DFT results

crystal & space group & system & method & remark & result \\
\hline
quartz (silicon(IV) oxide) & P3$_{2}$21, #154 & complex of nitrogen substituting for oxygen and tin substituting for silicon, charge 0, spin 1/2, about C1 symmetry, nucleus: O with 1 Si at 1.60 Å and 1 Sn at 1.92 Å, 3.12 Å from the atom with the most spin & HSE06 & - & isotropic ¹⁷O hyperfine constant A$_{iso}$ -4.04 MHz; b(¹⁷O) in A∥ = a + 2b -1.89 MHz; oxygen-17 quadrupole coupling constant (QCC) -5.73 MHz; η$_{EFG}$ 0.49; N↑ − N↓ in the atom's Voronoi cell 0.010 electrons; local s-channel spin population (PAW-sphere projection) 0.001 electrons \\
monoclinic HfO2 & P21/c & interstitial Au, charge 0, spin 1/2, about C1 symmetry, nucleus: O with 3 Hf at 2.08 to 2.12 Å, 2.65 Å from the atom with the most spin & r2SCAN on HSE06 geometries & this charge is never the stable one; in a test radical the isotropic part was over 25% off the all-electron value & isotropic ¹⁷O hyperfine constant A$_{iso}$ -19.1 MHz; b(¹⁷O) in A∥ = a + 2b -4.69 MHz \\
α-Al2O3 & R-3c & C on Al's site next to a vacancy of Al, charge +2, spin 2, about C1 symmetry, nucleus: O with 4 Al at 1.87 to 2.00 Å, 4.9 Å from the atom with the most spin & DD-PBE0 on HSE06 geometries & the ground state is unsure & isotropic ¹⁷O hyperfine constant A$_{iso}$ -8.00 MHz; b(¹⁷O) in A∥ = a + 2b -5.83 MHz; oxygen-17 quadrupole coupling constant (QCC) 3.15 MHz; N↑ − N↓ in the atom's Voronoi cell 0.132 electrons \\